Task: estimate the r²SCAN+rVV10, quasi-harmonic to first order result for tetragonal Nb3S2 (I4/mmm).
Answer: average Grüneisen parameter at 300 K (r2SCAN) 0.27